Calculated properties

- Zr₂NiGe [P2₁/m, #11]: HSE06 hybrid DFT (remark: without LO-TO splitting) highest optical phonon frequency at Γ 243 1/cm
- strontium zincate [R3̄m, #166], under an applied pressure of 3 GPa: PET-OMAD-S (machine-learned potential) (remark: without LO-TO splitting) highest optical phonon frequency at Γ 779 1/cm
- CaAu₃Si [I4mm, #107]: GGA-PBEsol (remark: without LO-TO splitting) highest optical phonon frequency at Γ 376 1/cm
- CoPt₂NiSi₂ [R3m, #160], (0001) biaxial strain, ε_∥ = +1.5%, ε_⊥ = 0: SevenNet-0 (machine-learned potential) (remark: doubtful: it relaxed to a cell whose proportions differ from the given one's by over 8%; without LO-TO splitting) highest optical phonon frequency at Γ 326 1/cm
- orthorhombic mercury monoxide, strained +1.12% in shear between [100] and [001]: r2SCAN+D3(BJ) (remark: without LO-TO splitting) highest optical phonon frequency at Γ 592 1/cm
- Cu2CdGeSSe3 [Cm]: PET-MAD-S 1.6 (machine-learned potential) (remark: without LO-TO splitting) highest optical phonon frequency at Γ 317 1/cm
- Zr₂TaNbO₈F₂ [P2, #3], (001) biaxial strain, ε_∥ = +2.25%, ε_⊥ = 0: r2SCAN meta-GGA (remark: without LO-TO splitting) highest optical phonon frequency at Γ 880 1/cm
- ScAlN₂ [P4/mmm, #123], (001) biaxial strain, ε_∥ = +1.6%, ε_⊥ = 0: PET-MAD-S 1.6 (machine-learned potential) (remark: without LO-TO splitting) highest optical phonon frequency at Γ 637 1/cm